Simulation summary

ωB97X-D3(BJ) run on the gas-phase reaction SiCl(CH3)3 + HOSiH2OSiH2OH → Si(CH3)3(OSiH2OSiH2OH) + HCl, second reactant: a molecular model of a pair of neighbouring silanols; surface modeled: silica finished: H-Cl Mayer BO (bond formed, product 2) = 0.99